Computed values

Within HSE06 hybrid DFT, the Zr_Al–Hf_Al complex in w-aluminium nitride (charge -1, spin 1/2, about Cs symmetry, nucleus: Al with 4 N at 1.83 to 1.90 Å, 3.22 Å from the atom with the most spin, mean of 2 alike) (remark: the isotropic part lacks core polarization) is found to have a smallest-magnitude principal component of A(²⁷Al) of 21.7 MHz, a principal ²⁷Al hyperfine coupling of second-largest magnitude of 21.9 MHz and a principal ²⁷Al hyperfine coupling of largest magnitude of 25.8 MHz.